{"formula": "As dangling bond (backed by two Ga) with added SH near the interface of Al2O3 on As-terminated GaAs(001)", "case": "0.7 Å below the upper Al2O3/As-terminated GaAs(001) interface (interface 1), in the GaAs", "xc": "HSE06", "remark": "one site in one model", "integrated spin density in charge state +1 [μ_B]": 1, "maximum Hirshfeld spin moment on a single atom (As), charge state +1 [μ_B]": 0.34}
{"formula": "unsupported (101) nanosheet comprising 6 cationic layers of t-ZrO2 (P42/nmc)", "case": "indices referred to a 3.6 × 3.6 × 5.2 Å cell, clean surfaces, 2 In substituting for Zr and 1 O vacancy per 45 Å² surface cell, dopants in the second cation layer from the surface", "xc": "one-shot HSE06 on r2SCAN+rVV10 orbitals and geometries", "remark": "not checked against measurements; the k-mesh can miss a band edge", "depth of the valence band maximum below the vacuum level of the face near the dopants [eV]": 6.99, "ionisation energy of the far face [eV]": 7.89, "χ (dopant-side surface) [eV]": 1.93, "χ (surface far from the dopants) [eV]": 2.84, "theoretical energy band gap (counting any surface states) [eV]": 5.05}
{"formula": "hydroxylated α-Al2O3(0001) slab bearing 15.3 bridging OH per square nanometer of surface", "case": "band of the Si-O stretch of O bonded to two Al and Si (one mode per cell) at the reacting site after the step O-H* + Si(nPr)Cl3 → O-Si(nPr)Cl2* + HCl, 1.4 nm² surface cell", "xc": "PBEsol", "remark": "the product may have lower forms", "avg. bond length (stretching bonds) [angstrom]": 1.621}
{"formula": "aluminum nitride", "sg": "P6_3mc", "case": "Al recoil, wurtzite phase, primary knock-on atom with 4 N nearest neighbors, 192-atom simulation cell, T = 0 K, initial velocity along [-0.73 1 -0.27 -0.28], 43° from the vector to a nearest neighbor, aimed 1.0 Å wide of the N atom 3.5 Å ahead, one 88.7 eV recoil event", "xc": "r2SCAN molecular dynamics", "PKA kinetic energy at t = 405.9 fs [eV]": 0.09}
{"formula": "HF2⁻-mediated Si–Ge bond scission in the SiGe model cluster Si(GeH3)(OH)2-GeH3 in water", "case": "4 added explicit waters, c(etchant) = 1 mol/L, along the associative path", "xc": "ωB97M-V/C-PCM//B3LYP-D4", "remark": "this method missed its lab check; the change with temperature is unreliable; ωB97M-V's barriers for Ge and SiGe are far above those from measured etch rates", "lg(k/s⁻¹) per bond from Eyring theory at 80 °C and c(etchant) = 1 mol/L": 5.6}
{"formula": "amorphous InGaZnO_x (In/Ga/Zn molar ratio 3/2/1)", "case": "O atom (bonded to 2 In, 1 Ga and 1 Zn; 3.28 Å from the defect) at an O vacancy holding two H (charge 0; as two H on metals; the missing O was bonded to 2 In and 1 Ga; nearest metals Ga at 2.0 Å, In at 2.0 Å, In at 2.2 Å, Ga at 3.2 Å and Ga at 3.4 Å)", "xc": "LAK on r2SCAN geometries", "remark": "such values missed their lab check; a learned potential made the glass", "C_Q(¹⁷O) [MHz]": -2.64}
{"formula": "reaction NiCp(NO)* → Ni(cyclo[CCHCHCHCH])(NO)* + H* on Si-terminated NiSi2(111) precovered with 5.2 I per nm²", "case": "supercell area of 1.15 nm²", "xc": "rev-vdW-DF2", "r(C···H) of the scissile bond in the transition structure [angstrom]": 1.59, "imaginary frequency of the transition state (magnitude, rigid slab) [cm^-1]": 1086, "q_Bader(ads) at the TS [e]": -1.10, "ZPE difference between transition state and initial state [eV]": -0.20}
{"formula": "amorphous In-Ga oxide (In:Ga = 1:5)", "case": "O atom (bonded to 3 Ga; 3.17 Å from the defect) at an O vacancy with two H 3.9 and 4.1 Å away (charge 0; as two H on metals; the missing O was bonded to 3 Ga; the metals nearest to the vacant site are Ga at 2.1 Å, Ga at 2.1 Å, Ga at 2.8 Å, Ga at 2.9 Å and Ga at 2.9 Å)", "xc": "r2SCAN", "remark": "not checked against measurements; a learned potential made the glass; includes a lasting rearrangement of the glass; with the core hole its sign may differ", "O 1s binding energy shift in the initial-state approximation, relative to the O mean in the pristine film [eV]": 0.99, "O 1s binding energy shift in the initial-state approximation, relative to the same atom without the defect [eV]": 0.05}
{"formula": "clean GaN(10-10) slab", "case": "band of the antisymmetric Ga-N stretch of N bonded to three Ga and Hf (mixed with the symmetric Hf-N stretch of N bonded to three Ga and Hf; the highest in wavenumber of 3 such; one mode per cell) at the reacting site after the step HfCl4 → HfCl3* + Cl*, 1.0 nm² surface cell", "xc": "r2SCAN+rVV10", "remark": "the product may have lower forms", "avg. bond length (stretching bonds) [angstrom]": 1.994, "longitudinal interatomic force constant (Cartesian IFC) of the bond [eV/Å²]": 5.4, "participation of the named motion in the band [%]": 51}
{"formula": "cubic gallium arsenide", "case": "Ga–N complex (GaAs–NAs), charge +1, spin 1/2, about C1 symmetry, nucleus: As with 4 Ga at 2.44 to 2.46 Å, 4.06 Å from the atom with the most spin", "xc": "PBEsol on HSE06 geometries", "Voronoi spin population of the atom [electrons]": 0.032}
{"formula": "amorphous InGaZnO_x (In/Ga/Zn molar ratio 1/3/6)", "case": "Zn atom (bonded to 2 O and 1 H; to 3 O without the defect; 1.48 Å from the defect) at an O vacancy holding one H (charge -1; as H on metal; the missing O was bonded to 1 Ga and 3 Zn; nearest metals Zn at 1.5 Å, Ga at 1.7 Å, Zn at 2.0 Å, Zn at 2.3 Å and Ga at 3.5 Å)", "xc": "LAK on r2SCAN geometries", "remark": "such values missed their lab check; a learned potential made the glass; metals trap two of the electrons, and in HSE06 such forms are almost never as stable as charge +1", "nuclear quadrupole coupling constant C_Q of ⁶⁷Zn [MHz]": 13.5}
{"formula": "diamond-cubic Ge", "sg": "Fd-3m", "case": "S on Ge's site next to interstitial O, in its lowest form at each charge", "xc": "HSE06", "formation enthalpy change ΔHf of the defect (q = +1, EF = E_VBM) at -1.5% hydrostatic volumetric strain [meV]": 121, "formation enthalpy change ΔHf of the defect (q = +1, EF = E_VBM) at +1.5% hydrostatic volumetric strain [meV]": -121, "E_f(ε) − E_f(0) for charge state q = +1 with EF at the VBM, biaxial strain ε = -2% in the (001) plane, most favorable orientation [meV]": 269, "E_f(ε) − E_f(0) for charge state q = +1 with EF at the VBM, biaxial strain ε = +2% in the (001) plane, most favorable orientation [meV]": -78, "formation energy at -1% strain under [110] uniaxial stress relative to the unstrained crystal, charge state +1, energetically most favourable orientation, Fermi level at the valence band maximum [meV]": 43, "formation energy at +1% strain under [110] uniaxial stress relative to the unstrained crystal, charge state +1, energetically most favourable orientation, Fermi level at the valence band maximum [meV]": -97}